DFT results

Within DFT-r2SCAN, hexagonal Sc2GaC (P6_3/mmc) is found to have a net moment of 0.00 μB per atom.